Computed values

Cu2CdSiTe2S2 (space group Fmm2), Mg on Cu's site, in the growth that favours it most by r²SCAN with HSE06 band edges => formation energy at the VBM for charge state +1 0.48 eV, formation energy at the VBM for charge state 0 1.63 eV, formation energy at the VBM for charge state -1 3.06 eV
CeRu2B2 (space group Fddd), (010) surface, ending in B over CeRu2 by DFT (r2SCAN) => directionally averaged tensile surface stress 2.2 N/m
PdGeS$_3$ (space group C2/m), F atom occupying a S lattice site, Wyckoff 4i, x = 0.13, y = 0, z = 0.97, growth conditions giving the defect its lowest formation energy by r²SCAN+rVV10 with HSE06 band edges => energy of defect formation with the Fermi level at the gap centre 1.28 eV
Tl$_2$InBr$_5$ (space group I4mm) by r²SCAN+rVV10 => formation energy per atom -0.9 eV/atom
BaSrAs6 (space group Cm), (110) surface, ending in half a plane of As over Ba and, on the other side, ending in half a plane of As over As and Sr by r²SCAN+rVV10 => mean surface excess energy per unit area 0.74 J/m², mean tensile surface stress averaged over in-plane directions 0.8 N/m
La3Si6N11 (space group P4bm), (111) surface, ending in half a plane of N over La, from the bulk band edges by hybrid DFT (HSE06) => ionization energy 6.1 eV
LiScO$_2$ (space group I4$_1$/amd), Li monovacancy by r²SCAN with HSE06 band edges => PL FWHM (300 K, electron capture, initial charge 0) 0.70 eV
La3InO6 (space group Cmc21), In vacancy by hybrid DFT (HSE06) => ε(2+/+) − E$_v$ 1.07 eV, E$_c$ − ε(2+/+) 3.20 eV, ε(+/0) − E$_v$ 1.43 eV, E$_c$ − ε(+/0) 2.85 eV, ε(0/−) − E$_v$ 1.55 eV, E$_c$ − ε(0/−) 2.73 eV